Formula & Space group & Theory & Remark & ΔE$_{mix}$ vs. P4/mmm InSb$_2$O$_4$Br and P4/mmm InSb$_2$O$_4$Cl [meV/atom] \\
\hline
tetragonal In$_2$Sb$_4$O$_8$BrCl & I4/mmm & revTPSS & doubtful: the cell and its end members may not have kept one structure & 1.973 \\